{"compound": "F2Ge", "space_group": "Pnma", "system": "(001) biaxial strain, ε∥ = +1.5%, ε⊥ = 0", "method": "PBE+D3(BJ)", "average nearest-neighbor distance [Å]": 1.898, "distance from germanium to the closest atom in its first coordination shell [Å]": 1.849, "longest Ge bond length in the first coordination shell [Å]": 1.996}
{"compound": "Al10NbW", "space_group": "R-3", "system": "under uniaxial strain of +2% in the [0001] direction, other dimensions fixed", "method": "r²SCAN", "average nearest-neighbor distance [Å]": 2.742, "distance from aluminum to the closest atom in its first coordination shell [Å]": 2.731, "longest Al bond length in the first coordination shell [Å]": 2.909}
{"compound": "Ge3Pb", "space_group": "P6_3mc", "system": "at the lattice parameters of SnGe3", "method": "PBE", "average nearest-neighbor distance [Å]": 2.519, "average nearest-neighbor distance at the 4-coordinate Pb site [Å]": 2.678}
{"compound": "ordered PbZr0.5Ti0.5O3", "space_group": "R3m", "method": "PBE", "average nearest-neighbor distance [Å]": 2.067, "c lattice constant [Å]": 14.39, "d_min(Pb–any atom) [Å]": 2.472}
{"compound": "ordered In0.5Ga0.5Se0.5Te0.5", "space_group": "P3m1", "system": "[11-20]–[1-100] shear strain: +3.6%", "method": "PBE+D3(BJ)", "average nearest-neighbor distance [Å]": 2.631, "distance from gallium to the closest atom in its first coordination shell [Å]": 2.455, "longest Ga bond length in the first coordination shell [Å]": 2.688}
{"compound": "BaCaF4", "space_group": "P4/mmm", "system": "+3% biaxial strain in the (001) plane, other dimensions held", "method": "r²SCAN", "average nearest-neighbor distance [Å]": 2.519, "distance from fluorine to the closest atom in its first coordination shell [Å]": 2.491, "longest F bond length in the first coordination shell [Å]": 2.966}
{"compound": "AgGaSSe", "system": "freestanding sheet, at the lattice parameters of InGaSSe", "method": "PBEsol", "average nearest-neighbor distance [Å]": 2.392, "z_max − z_min of the atomic positions [Å]": 4.385, "average nearest-neighbor distance at the 4-coordinate Ag site [Å]": 2.351}
{"compound": "Al3BSb4", "space_group": "P-43m", "system": "under uniaxial strain of -3% in the [001] direction, other dimensions fixed", "method": "PBE", "average nearest-neighbor distance [Å]": 2.464, "distance from antimony to the closest atom in its first coordination shell [Å]": 2.351, "longest Sb bond length in the first coordination shell [Å]": 2.658}
{"compound": "TaOS", "space_group": "Cmmm", "system": "on the lattice of TaOSe", "method": "PBE", "average nearest-neighbor distance [Å]": 2.218, "average nearest-neighbor distance at the 3-coordinate S site [Å]": 2.557}
{"compound": "AsGa3In3P5", "space_group": "P3m1", "system": "[1-100]–[0001] shear strain: +1.5%", "method": "PBE", "average nearest-neighbor distance [Å]": 2.460, "distance from indium to the closest atom in its first coordination shell [Å]": 2.530, "longest In bond length in the first coordination shell [Å]": 2.648}
{"compound": "1T-NbSe2", "space_group": "P-3m1", "system": "-1.5% biaxial strain in the (0001) plane, other dimensions held", "method": "PBE+D3(BJ)", "average nearest-neighbor distance [Å]": 2.586, "distance from selenium to the closest atom in its first coordination shell [Å]": 2.586, "longest Se bond length in the first coordination shell [Å]": 2.586}
{"compound": "Ir4PtNi2Al", "space_group": "R-3m", "system": "on the lattice of Co4PtNi2Al", "method": "PBEsol", "average nearest-neighbor distance [Å]": 2.389, "average nearest-neighbor distance at the 14-coordinate Ir site [Å]": 2.619}